We ran transition-state theory on RPBE//r2SCAN+rVV10 on the reaction GeH4(g) + Cl* → GeH3* + HCl(g) (exchange with a surface group; the two bonds swap partners) at a surface Ge atom next to Si on Si(001)-2x1:Cl (surface cell area 2.36 nm²) (remark: not checked against measurements) and found that its log10 of the reaction rate per free site in s⁻¹ from the gas at 1 Torr and 400 °C is -14.1, its log10 of the reaction rate per free site in s⁻¹ from the gas at 1 Torr and 600 °C is -10.1, its log10 of the reaction rate per free site in s⁻¹ from the gas at 1 Torr and 800 °C is -7.6 and its log10 of the reaction rate per free site in s⁻¹ from the gas at 1 Torr and 1000 °C is -5.8.

When the reaction PH3(g) → PH2* + H* (dissociative adsorption) at the two atoms of one dimer (bare Si and bare Si) on clean (001) surface of silicon with 2×1 periodicity (surface cell area 2.36 nm²) is calculated with transition-state theory on r2SCAN+rVV10 (remark: this method missed its lab check on barriers), the log10 of the reaction rate per free site in s⁻¹ from the gas at 1 Torr and 1000 °C is 4.6, the log10 k (s⁻¹) for barrier crossing from the adsorbed state, 400 °C is 7.8, the log10 k (s⁻¹) for barrier crossing from the adsorbed state, 600 °C is 8.9, the log10 k (s⁻¹) for barrier crossing from the adsorbed state, 800 °C is 9.6 and the log10 k (s⁻¹) for barrier crossing from the adsorbed state, 1000 °C is 10.0.

When the etch step (*O)2Si(OH)2 + SF4(g) → (*O)2SiF(OH) + SF3(OH)(g) (SF4 replacing OH) on α-quartz SiO2(0001) with 9.7 geminal silanols per nm² (1.44 nm² cell) is calculated with transition-state theory on r2SCAN+rVV10 (remark: this method missed its lab check on barriers), the log10 of the reaction rate per free site (s⁻¹) from the gas at 1 Torr and 25 °C is -10.7, the log10 of the reaction rate per free site (s⁻¹) from the gas at 1 Torr and 250 °C is -6.0, the log10 of the reaction rate per free site (s⁻¹) from the gas at 1 Torr and 600 °C is -3.3, the log10 k (k in s⁻¹) at 25 °C, starting from the adsorbed state is -4.5, the log10 k (k in s⁻¹) at 250 °C, starting from the adsorbed state is 2.1 and the log10 k (k in s⁻¹) at 600 °C, starting from the adsorbed state is 5.6.